{"compound": "AlAu", "space_group": "R-3m", "method": "PBEsol", "volume [Å³/atom]": 16.7}
{"compound": "face-centered cubic gold", "method": "PBEsol", "density [g/cm³]": 19.25, "mean distance to the nearest neighbour [Å]": 2.886, "lattice constant a [Å]": 4.081, "mean distance from the Au site to its 12 nearest neighbours [Å]": 2.886, "experiment": "density 19.28 g/cm³ (fcc, 293 K, X-ray diffraction), a = 4.079 Å (fcc, 298 K, X-ray diffraction)"}
{"compound": "AlGaSb2", "space_group": "P3m1", "method": "r2SCAN", "volume [Å³/atom]": 29.1}
{"compound": "Pt3Co3Fe2", "space_group": "P-4m2", "system": "+2.4% uniaxial deformation along [001]", "method": "PBEsol", "density of states within about 0.2 eV of the Fermi level [states/eV per atom]": 0.856, "spin polarisation near the Fermi level [%]": -58.01, "largest spin moment on one atom [μB]": 2.955}